Calculated properties

Q: What does PBEsol give for the point defect Ru_Fe in intermetallic FeIr7 [I4/mmm] (1 of 4 replaced)?
A: The substitution energy E_sub is 0.15 eV.

Task: estimate the r2SCAN+SOC result for the point defect Cd_Sn in intermetallic Ti5Sn3 [P63/mcm] (1 of 12 replaced) (remark: doubtful: it includes the strain energy of another functional's geometry).
Answer: substitution energy E_sub 1.41 eV

Q: What does PBEsol give for the point defect Si_Ga in intermetallic Sc6InGa [P4/mmm] (1 of 4 replaced)?
A: The substitution energy E_sub is -0.31 eV.

Task: estimate the HSE06 result for Ga substituting for Zn in Nb3Zn [Pm-3n] (1 in 8).
Answer: substitution energy E_sub -1.10 eV